Calculated properties

Q: What does r²SCAN give for Mg at the Σ13 (431)[-111] symmetric tilt grain boundary in bcc Mo (1.01 nm² per solute atom) (remark: not checked against measurements)?
A: The ΔE_seg,FS from substitutional bulk Mo, solute in as-cleaved position, negative if bound is -1.33 eV.